We ran PBE on AlGa$_3$O$_6$ (Cm) (+1.5% uniaxial strain along [001]) and found that its electron effective mass is 0.27 m_e.